First-principles data

DFT-PBEsol predicts that wurtzite AlN in which Be replaces 4.17% of the cations and O replaces 4.17% of the anions (stress-free, one quasi-random Al46Be2N46O2 cell, single domain) (remark: the same calculation in r2SCAN+rVV10 missed its lab check) has a piezo coefficient d33 of 6.1 pm/V, a piezo coefficient d31 of -2.4 pm/V, a piezo coefficient d15 of -2.7 pm/V and a d$_{33}$,f of a substrate-clamped film along the c axis of 4.64 pm/V. r²SCAN+rVV10 predicts that Gd-doped wurtzite Ga$_{0.75}$Sc$_{0.25}$N with Gd on 16.7% of cation sites (stress-free, one quasi-random Ga28Sc12Gd8N48 cell, single domain) (remark: this method missed its lab check) has a piezo coefficient d33 of 20.8 pm/V, a piezo coefficient d31 of -8.3 pm/V, a piezo coefficient d15 of -4.4 pm/V and a d$_{33}$,f of a substrate-clamped film along the c axis of 10.72 pm/V. DFT-r2SCAN gives polar orthorhombic (Pca21) Hf0.5Zr0.5O2 with C on 12.5% of the cation sites (stress-free, one quasi-random Hf14Zr14C4O64 cell, single domain, axis 1 the long one and 3 along the polarization as counted from fluorite) (remark: not checked against measurements; uncertain, as one strain is very soft; functionals disagree widely) a piezo coefficient d33 of 0.3 pm/V. r²SCAN+rVV10 predicts that wurtzite AlN with Be on 12.5% of the cation sites and Ti on 12.5% of the cation sites (stress-free, one quasi-random Al36Be6Ti6N48 cell, single domain) (remark: this method missed its lab check) has a piezo coefficient d33 of 10.7 pm/V, a piezo coefficient d31 of -3.7 pm/V, a piezo coefficient d15 of -1.5 pm/V and a d$_{33}$,f of a substrate-clamped film along the c axis of 7.51 pm/V. DFT-HSE06 predicts that polar orthorhombic ZrO$_2$ doped with 3.12% Ca (cation-site basis) with both compensating (1.56%) and uncompensated (1.56%) vacancies on the O sites (stress-free, one quasi-random Zr31CaO62 cell, single domain, axis 1 the long one and 3 along the polarization as counted from fluorite) (remark: not checked against measurements) has a piezo coefficient d33 of -1.7 pm/V, a piezo coefficient d31 of -2.6 pm/V, a piezo coefficient d32 of -2.6 pm/V, a piezo coefficient d15 of -2.9 pm/V, a piezo coefficient d24 of 7.9 pm/V and a d$_{33}$,f of a substrate-clamped film along the c axis of -3.25 pm/V. DFT-r2SCAN gives wz-ZnO with Sn and compensating vacancies on 4.17% and 4.17% of the cation lattice sites, respectively (stress-free, one quasi-random Zn44Sn2O48 cell, single domain) (remark: the same calculation in r2SCAN+rVV10 missed its lab check) a piezo coefficient d33 of 20.2 pm/V, a piezo coefficient d31 of -8.0 pm/V, a piezo coefficient d15 of -11.4 pm/V and a d$_{33}$,f of a substrate-clamped film along the c axis of 11.06 pm/V. DFT-r2SCAN predicts that wurtzite GaN with In on 16.7% of the cation sites (stress-free, one quasi-random Ga40In8N48 cell, single domain) (remark: the same calculation in r2SCAN+rVV10 missed its lab check) has a piezo coefficient d33 of 3.2 pm/V, a piezo coefficient d31 of -1.7 pm/V, a piezo coefficient d15 of -3.6 pm/V and a d$_{33}$,f of a substrate-clamped film along the c axis of 2.31 pm/V. r²SCAN+rVV10 gives Zn-Mo co-doped wurtzite AlN with 6.25% Zn and 2.08% Mo on the cation sites (stress-free, one quasi-random Al44Zn3MoN48 cell, single domain) (remark: this method missed its lab check) a piezo coefficient d33 of 5.8 pm/V, a piezo coefficient d31 of -2.3 pm/V, a piezo coefficient d15 of -2.6 pm/V and a d$_{33}$,f of a substrate-clamped film along the c axis of 4.41 pm/V.